Calculated properties

PET-OMat-S+D3(BJ) (machine-learned potential) run on Si3GeTe4I4 in P1, no. 1, (010) biaxial strain, ε = -0.75% finished: lowest optical phonon frequency at Γ (imaginary shown as negative) = 33.52 cm^-1
PET-OMat-S (machine-learned potential) run on Ni4Mn3Cu in Fmm2, no. 42 finished: θD from the mean sound velocity = 394.8 K
WC run on WCuAl4 in I4/mmm, no. 139 finished: DOS within ~0.2 eV of EF = 0.146 states/eV per atom
PBEsol run on BaMgAu2Al2 in P-3m1, no. 164 finished: volume per atom = 22.6 Å³/atom
EAM (force field) run on TaW2Ti in Imm2 finished: volume per atom = 16.8 Å³/atom
HISS run on Ba2Ni3Ga in Pmm2, no. 25 (remark: without LO-TO splitting) finished: highest-frequency Γ mode without LO–TO splitting = 229 cm^-1
BEEF-vdW run on Cs2CdSnI6 in Fm-3m, no. 225 finished: VRH Poisson's ratio = 0.303, vL (polycrystal) = 2.453 km s⁻¹, transverse sound velocity vt of the polycrystalline aggregate = 1.304 km s⁻¹, θD from the mean sound velocity = 119.1 K
PBEsol run on CaNb2Pt2 in I4/mmm, no. 139 finished: lowest optical phonon frequency at Γ (imaginary shown as negative) = 78.29 cm^-1
LDA run on WPt3 in P4/mmm, no. 123 finished: calculated VBM–CBM gap = 0.00 eV
evGW0@r²SCAN run on RbNaPtC2 in P3m1, no. 156 finished: calculated VBM–CBM gap = 1.13 eV
r²SCAN+D3(BJ)-ATM run on Mg4InGaP2N8 in Pm, no. 6 finished: ε∞ (isotropic average) = 4.525, orientationally averaged refractive index in the long-wavelength limit = 2.127
N12-SX run on ordered Cs0.4Li0.6I in C2/m, no. 12 finished: calculated VBM–CBM gap = 4.96 eV
PBEsol run on Ba2SrWO6 in R-3, no. 148 (remark: without LO-TO splitting) finished: highest-frequency Γ mode without LO–TO splitting = 799 cm^-1
HISS run on Sn2S3Se in Ima2, -1% biaxial strain in the (001) plane finished: calculated minimum vertical band gap = 1.808 eV
PBEsol run on Rb2LiBi in Cmcm, +2% biaxial strain in the (001) plane (remark: without LO-TO splitting) finished: highest-frequency Γ mode without LO–TO splitting = 400 cm^-1
HSE06 run on Na2CdSnCl6 in R3, no. 146 finished: calculated VBM–CBM gap = 3.69 eV
r2SCAN run on In2AlP3 in P63mc, no. 186 finished: density = 4.042 g/cm3, average nearest-neighbor distance = 2.460 angstrom, lattice parameter a = 4.063 angstrom, unit-cell parameter c = 20.09 angstrom, ⟨d⟩ from the P site to its 4 NNs = 2.497 angstrom
PBEsol run on InCu4Sn in F-43m, no. 216 finished: lowest optical phonon frequency at Γ (imaginary shown as negative) = 56.46 cm^-1
revPBE0 run on SrCaBi2O6 in R3, -2.25% biaxial strain in the (10-10) plane finished: volume per atom = 15.1 Å³/atom
r²SCAN+rVV10 run on RbFeF6 in R-3m, no. 166 finished: E_form = -2.42 eV atom⁻¹
PBEsol run on Sc2ZrIn in Pmmm finished: mean carrier speed at the Fermi energy = 2.324 10⁵ m/s, VRH shear modulus G = 38.90 GPa, Hill Young's modulus EH = 99.19 GPa, polarization-averaged intraband plasma energy = 2.981 eV, ρ × λ (directional average) = 16.70 10⁻¹⁶ Ω m², VRH Poisson's ratio = 0.275
LDA run on Ir3In in Pm-3m finished: lowest optical phonon frequency at Γ (imaginary shown as negative) = 104.8 cm^-1
PBEsol run on KNa2Sb in Fm-3m, no. 225 finished: lowest optical phonon frequency at Γ (imaginary shown as negative) = 91.46 cm^-1, orientation-averaged phonon thermal conductivity at 300 K = 1.189 W/(m K), isotopically pure lattice thermal conductivity κ_pure at 300 K, averaged over x, y and z = 1.191 W/(m K)
r2SCAN run on Cs2RbIrH6 in Fm-3m, no. 225 finished: static dielectric constant κ = 8.1